{"compound": "amorphous InGaZnO_x (In/Ga/Zn molar ratio 4/1/1)", "system": "In atom (bonded to 6 O at 2.13 to 2.46 Å), quenched structure 6, no defects", "method": "r²SCAN with semicore states", "remark": "such values missed their lab check, which had only other elements; a learned potential made the glass", "C_Q(¹¹⁵In) [MHz]": 223}
{"compound": "amorphous InGaZnO_x (In/Ga/Zn molar ratio 2/1/1)", "system": "In atom (bonded to 4 O at 2.01 to 2.11 Å), quenched structure 8, no defects", "method": "LAK on r²SCAN geometries", "remark": "such values missed their lab check, which had only other elements; a learned potential made the glass", "C_Q(¹¹⁵In) [MHz]": -186}
{"compound": "amorphous In-Ga-O with In:Ga = 3:1", "system": "In atom (bonded to 6 O; 3.46 Å from the defect) at interstitial H (charge -1; as H on metal; nearest metals In at 1.7 Å, In at 2.0 Å, In at 3.0 Å, In at 3.3 Å and In at 3.4 Å)", "method": "LAK on r²SCAN geometries", "remark": "such values missed their lab check, which had only other elements; a learned potential made the glass; usually not the lowest form at this charge", "C_Q(¹¹⁵In) [MHz]": 224}
{"compound": "amorphous In-Zn-O with In:Zn = 1:2", "system": "In atom (bonded to 6 O; 3.31 Å from the defect) at interstitial H (charge -1; as a hydroxyl; nearest metals Zn at 2.2 Å, In at 2.5 Å, Zn at 2.5 Å, Zn at 2.6 Å and Zn at 2.7 Å)", "method": "HSE06 on r²SCAN geometries", "remark": "such values missed their lab check, which had only other elements; a learned potential made the glass; it may ionize in a larger cell; metals trap two of the electrons, and in HSE06 such forms are almost never as stable as charge +1; includes a lasting rearrangement of the glass", "C_Q(¹¹⁵In) [MHz]": -103}